{"formula": "rock-salt CrN", "sg": "Fm-3m", "xc": "DFT-PBE", "remark": "not the ground state", "magnetization M [μB per atom]": 1.22}
{"formula": "trigonal intermetallic Au2Co7Sn3", "sg": "P3m1, no. 156", "xc": "WC", "magnetization M [μB per atom]": 0.72}
{"formula": "Cr2O3", "sg": "R-3c", "xc": "PBEsol+U", "magnetization M [μB per atom]": 0.00}
{"formula": "orthorhombic potassium zinc vanadium fluoride (KZnVF7)", "sg": "Cmcm, no. 63", "xc": "PBE+U", "magnetization M [μB per atom]": 0.10}
{"formula": "rhombohedral intermetallic NiPt", "sg": "R-3m, no. 166", "case": "ferromagnetic", "measured": "NiPt (disordered, Fm-3m): saturation moment per atom = 0.25 μB (disordered, vibrating sample magnetometer)", "xc": "SCAN", "magnetization M [μB per atom]": 0.55}
{"formula": "orthorhombic sodium chromium iron oxide (Na2CrFeO4)", "sg": "Imma, no. 74", "xc": "PBE+U", "magnetization M [μB per atom]": 0.00}
{"formula": "trigonal intermetallic CoPdCu", "sg": "P-3m1, no. 164", "case": "biaxially strained by +1.5% in the (0001) plane, cell otherwise fixed", "xc": "PW91", "magnetization M [μB per atom]": 0.65}
{"formula": "tetragonal barium vanadium oxide (Ba3V2O7)", "sg": "I4/mmm, no. 139", "xc": "DFT (r2SCAN)", "magnetization M [μB per atom]": 0.00}
{"formula": "rhombohedral cesium silver nickel fluoride (Cs2AgNi3F12)", "sg": "R-3m, no. 166", "xc": "PBE+U", "magnetization M [μB per atom]": 0.18}
{"formula": "rutile-type CrO2", "case": "-2.4% (110) biaxial strain", "measured": "unstrained CrO2 (tetragonal, P42/mnm): saturation moment per atom = 0.667 μB (low temperature)", "xc": "DFT-PBE", "magnetization M [μB per atom]": 0.67}
{"formula": "tetragonal bismuth ruthenium cobalt oxide (Bi2RuCoO6)", "sg": "P4/mmm, no. 123", "xc": "LDA+U", "magnetization M [μB per atom]": 0.41}
{"formula": "Ge2VSbS5", "sg": "P3m1", "xc": "rVV10", "magnetization M [μB per atom]": 0.22}
{"formula": "Cu2F3", "sg": "R-3c", "xc": "DFT-PBEsol", "magnetization M [μB per atom]": 0.20}
{"formula": "orthorhombic Cr2OSeI2", "sg": "Pmm2, no. 25", "case": "cell parameters taken from Cr2OSI2", "xc": "DFT-PBEsol", "magnetization M [μB per atom]": 1.00}
{"formula": "hexagonal titanium chromium boride (TiCrB)", "sg": "P-62m, no. 189", "xc": "DFT-PBE", "magnetization M [μB per atom]": 0.25}
{"formula": "rhombohedral Mn3Li2SeO8", "sg": "R-3m, no. 166", "xc": "PBE+U", "magnetization M [μB per atom]": 0.91}
{"formula": "tetragonal lanthanum manganese iron silicide (La4Mn3FeSi4)", "sg": "I-42m, no. 121", "xc": "DFT-PBEsol", "magnetization M [μB per atom]": 0.42}
{"formula": "cubic intermetallic TaTi3", "sg": "Fm-3m, no. 225", "xc": "DFT-PBE", "magnetization M [μB per atom]": 0.31}
{"formula": "VSe2", "case": "sheet", "xc": "PW91", "magnetization M [μB per atom]": 0.35}
{"formula": "hexagonal intermetallic LaFeNi4", "sg": "P-6m2, no. 187", "case": "-1.2% (11-20) biaxial strain", "xc": "DFT-PBEsol", "magnetization M [μB per atom]": 0.62}
{"formula": "Sr2HfMnO6", "sg": "I4/m", "xc": "AM05", "magnetization M [μB per atom]": 0.30}
{"formula": "cubic barium tungsten manganese oxide (Ba4WMn3O12)", "sg": "Im-3m, no. 229", "xc": "DFT (r2SCAN)", "magnetization M [μB per atom]": 0.55}
{"formula": "CoZnO2", "sg": "P3m1", "case": "spins ferromagnetic", "xc": "PBE+U", "magnetization M [μB per atom]": 0.75}
{"formula": "orthorhombic manganese cobalt oxide (Mn2CoO3)", "sg": "Immm, no. 71", "xc": "DFT-PBEsol", "magnetization M [μB per atom]": 1.87}